Simulation summary

We ran PET-OMAD-S (machine-learned potential) on tetragonal Zn<sub>2</sub>STe in #115 (biaxially strained by -2.25% in the (110) plane, cell otherwise fixed) (remark: without LO-TO splitting) and found that its highest phonon wavenumber at q = 0 (without LO–TO splitting) is 290 cm⁻¹.

We ran GFN1-xTB (tight binding) on rhombohedral SnSi<sub>4</sub> in #166 ((10-10) plane strained biaxially by -2.4%) and found that its cell volume per atom is 23 A^3/atom.

We ran SevenNet-l3i5 (machine-learned potential) on trigonal Co<sub>3</sub>Ni<sub>2</sub>Ru in #164 and found that its lowest ω<sub>opt</sub>(Γ) (< 0 if imaginary) is 54.27 cm⁻¹.

We ran DFT-PBE on monoclinic BaSrTi<sub>2</sub>O<sub>6</sub> in #6 (pressure: 2 GPa) and found that its cell volume per atom is 13 A^3/atom.

We ran LAK on Ba2InTaO6 in Fm-3m and found that its E<sub>form</sub> is -3.1 eV per atom.

We ran DFT-PBEsol on CSi7 in R3m and found that its average DOS within approximately ±0.2 eV of the Fermi level is 0.089 states/eV per atom.

When Al4AsP3 in P-43m (+1.5% biaxial strain in the (111) plane, other dimensions held) is calculated with MACE-MPA-0 (machine-learned potential), the strain energy E<sub>s</sub> is 6.664 meV/atom and the mean in-plane stress σ<sub>∥</sub> (positive = tensile) is 3.239 GPa.

We ran mBJ on orthorhombic HfGe<sub>2</sub>SiO<sub>8</sub> in #47 and found that its electron effective mass m* is 0.43 m0.

We ran PET-OMAD-S (machine-learned potential) on tetragonal Cu<sub>4</sub>HfS<sub>4</sub> in #121 (remark: without LO-TO splitting) and found that its highest phonon wavenumber at q = 0 (without LO–TO splitting) is 422 cm⁻¹.

When an ultrathin sheet of HfTe<sub>2</sub> is calculated with DFT-HSE06 (remark: doubtful: this k-mesh is coarse for a metal), the work function Φ is 4.7 eV.

When orthorhombic PtIrGeSi in #31 is calculated with DFT-PBE, the average DOS within approximately ±0.2 eV of the Fermi level is 0.151 states/eV per atom.

When tetragonal NaSr<sub>2</sub>CBr in #99 (uniaxial strain ε = +1.5% along [100]) is calculated with DFT-PBE, the cell volume per atom is 31 A^3/atom.

When AlBi2FeO6 in R3 is calculated with PET-OMat-S (machine-learned potential) (remark: without LO-TO splitting), the highest phonon wavenumber at q = 0 (without LO–TO splitting) is 665 cm⁻¹.

When rhombohedral In<sub>2</sub>CS in #160 is calculated with SevenNet-l3i5+D3(BJ) (machine-learned potential), the bulk modulus B is 76 GPa.

We ran PET-OMat-S (machine-learned potential) on tetragonal ScYN<sub>2</sub> in #123 and found that its bulk modulus B is 170 GPa.

When cubic KSrHfBiO<sub>6</sub> in #216 ((111) plane strained biaxially by +0.75%) is calculated with DFT-PBE (remark: doubtful), the computed smallest valence-to-conduction band gap at the same k-point is 1.177 eV.